DFT results

| Formula | System | Theory | Remark | Change in transition-state energy from the clean surface, with both energies relative to the gas [eV] |
|---|---|---|---|---|
| HF* → F* + H* on F-precovered Ru(0001) (9.8 F atoms/nm²) | 1.02 nm² cell | RPBE//rev-vdW-DF2 | the barrier may be too high, as the path starts above the reactants' lowest state; the layer rearranges into a higher form than its reference, and a lower one may exist; it binds differently on the clean surface | 0.89 |
| reaction Mo(PhEt)2* → Mo(cyclo[C(CHCH3)CHCHCHCHCH])(PhEt)* + H* on Mo(110) precovered with 9.1 NH per nm² | 1.75 nm² cell, PhEt: ethylbenzene | rev-vdW-DF2 | this method missed its lab check on clean surfaces' barriers; the layer rearranges into a higher form than its reference, and a lower one may exist; it binds differently on the clean surface | 1.44 |
| the reaction Rh(CH2CHCH2)3* → Rh(CH2CHCH2)2* + CH2CHCH2* on Rh(111) precovered with 5.1 O per nm² | 1.57 nm² cell | RPBE//rev-vdW-DF2 | the clean surface was searched harder than the layer; only an estimate, as no saddle converged; the clean surface's value is doubtful | 0.12 |